| compound | case | theory | remark | result |
|---|---|---|---|---|
| a-InGaZnO4 at a low density of 5.24 g/cm³ | O atom (bonded to 2 Ga and 1 Zn; 2.74 Å from the defect) at an O vacancy (charge 0; the missing O was bonded to 1 Ga and 2 Zn; nearest metals Ga at 1.6 Å, Zn at 1.7 Å, Zn at 2.1 Å, Zn at 2.9 Å and Ga at 3.0 Å) | r²SCAN | not checked against measurements; a learned potential made the glass; includes a lasting rearrangement of the glass; with the core hole its sign may differ | initial-state O 1s binding-energy shift (relative to its element's mean in the defect-free film) 0.07 eV; initial-state O 1s binding-energy shift (relative to the same atom without the defect) -0.27 eV |
| OH-terminated α-cristobalite SiO2(101), 4.9 single SiOH/nm² | reaction O-Mo(NMe2)3* + H2O → O-Mo(NMe2)2(OH)* + HNMe2 (co-reactant's ligand exchange; following O-H* + Mo(NMe2)4 → O-Mo(NMe2)3* + HNMe2; the grafted Mo is bonded to one O of the surface), 1.63 nm² supercell | r2SCAN+rVV10 | this method missed its lab check on barriers; a lower path may exist | activation barrier (from the adsorbed state) 0.21 eV; transition-state energy (relative to the separated reactants) -0.46 eV |